First-principles data

HSE gives vanadium on Mo's site in free-standing monolayer 2H-MoTe2 (remark: such sites, shapes and spins missed their lab check) a nearest-neighbour V–Te distance in charge state -1 of 2.68 Å and a Bader charge of the V atom in charge state -1 of 1.07 e.